Computed values

Q: What does DFT-r2SCAN give for Cr on Si's site at the 90° Shockley partial in Si in Fd-3m (Burgers vector 1/6⟨112⟩, line along ⟨110⟩, glide plane (111), core structure: glide set, with the single-period reconstruction, one defect per 15.4 Å of line)?
A: The nearest-neighbor distance of Cr in bulk, q = 0 is 2.41 angstrom, the Löwdin charge of Cr in the bulk, charge state 0 is 0.72 e, the local magnetic moment of Cr in the bulk host, charge state 0 (Hirshfeld partitioning) is 2.75 μ_B and the relaxation volume Ω_rel in the bulk for charge state 0 is 3.4 Å^3.